First-principles data

amorphous InGaZnO4 cooled from the melt at 270 K/ps, O atom (bonded to 1 In, 1 Ga and 1 Zn; 3.59 Å from the defect) at an O vacancy holding one H (charge -1; as H on metal; the missing O was bonded to 1 In, 1 Ga and 2 Zn; nearest metals Ga at 1.9 Å, Zn at 2.4 Å, Zn at 2.5 Å, In at 2.9 Å and Ga at 3.4 Å) by r²SCAN (remark: not checked against measurements; a learned potential made the glass; it may ionize in a larger cell; metals trap two of the electrons, and in HSE06 such forms are almost never as stable as charge +1; without the cell's charged background, about 0.2 eV higher per unit of positive charge; with the core hole its sign may differ) → O 1s binding energy shift in the initial-state approximation, relative to the O mean in the pristine film -0.14 eV, initial-state O 1s core-level binding energy shift relative to the same atom in the defect-free structure 0.02 eV